Simulation summary

Q: What does ωB97M-V/SMD//B3LYP-D4 with no outer waters give for aqueous [Fe(NH2O)(H2O)5]²⁺ (octahedral, sextet, ligand bound by 1 O on N; ligand, in any protonation state: hydroxylamine) (remark: a ligand is largely a radical, so the oxidation state is only formal)?
A: The Wiberg bond order from Fe to the ligand's O on N is 0.19, the lowest Fe–OH2 Wiberg bond index is 0.16 and the maximum Fe–OH₂ Wiberg bond index is 0.17.

Q: What does ωB97M-V//ωB97X-D3(BJ) give for cleavage of free TiF<sub>3</sub>⁺ into TiF<sub>2</sub> and F with the charge retained on the F fragment (remark: not checked against measurements)?
A: The dissociation energy D_0 is 14.25 eV.

Task: estimate the ωB97M-V//ωB97X-D3(BJ) result for the gas-phase ion-pair formation e⁻ + SnMe2(NMe2) → SnMe2⁺ + NMe2⁻ + e⁻ (remark: not checked against measurements).
Answer: thermochemical threshold at 0 K 8.73 eV

Q: What does r2SCAN ΔSCF on r2SCAN+rVV10 geometries give for an Al atom (bonded to 3 N) of gaseous tris(diethylamido)aluminium (Al(NEt2)3) (isolated molecule) (remark: its lab check passed, but lacked some of these elements)?
A: The Al 2p3/2 BE shift from Al with 3 bonded Cl neighbors in AlCl<sub>3</sub> vapor is -4.15 eV, the Al 2p3/2 BE shift, initial-state part (reference: Al bonded to 3 Cl in gas-phase AlCl<sub>3</sub>) is -3.67 eV and the Al 2p3/2 final-state shift (screening part only) vs. Al bonded to 3 Cl in AlCl<sub>3</sub>(g) is -0.48 eV.